DFT results

Within ωB97M-V//ωB97X-D3(BJ), gaseous MnCp(CO)2(PF3)⁺ (cation of: dicarbonyl(cyclopentadienyl)(trifluorophosphine)manganese) is found to have a multiplicity of the most stable spin state of 2.

Within ωB97M-V//ωB97X-D3(BJ), gaseous Fe(CO)3(PF3) (name: tricarbonyl(trifluorophosphine)iron) (remark: a ground state's spin is unsure) is found to have a multiplicity of the most stable spin state of 3.

Within ωB97M-V//ωB97X-D3(BJ), gaseous Mo(vtms)(CO)4⁺ (cation of: tetracarbonyl(vinyltrimethylsilane)molybdenum) (remark: a structure keeps a stray imaginary mode) is found to have a multiplicity of the most stable spin state of 2.

gaseous Ru(NH2)Cl3 was studied in ωB97M-V//ωB97X-D3(BJ), where its lowest-energy spin multiplicity equals 1.

gaseous RuHCl5 was studied in ωB97M-V//ωB97X-D3(BJ) (remark: spin-contaminated; a species has a lower, rearranged form), where its lowest-energy spin multiplicity equals 3.

Within ωB97M-V//ωB97X-D3(BJ), gaseous RuCl2F2 is found to have a lowest-energy spin multiplicity of 5.

Within ωB97M-V//ωB97X-D3(BJ), gaseous W((CH3)3CNH)Br4 is found to have a lowest-energy spin multiplicity of 2.

Within ωB97M-V//ωB97X-D3(BJ), gaseous VH(N(CH3)2)3 is found to have a lowest-energy spin multiplicity of 2.

Within ωB97M-V//ωB97X-D3(BJ), gaseous Co(SiHCl2)(tmeda)Cl (tmeda: tetramethylethylenediamine) is found to have a lowest-energy spin multiplicity of 4.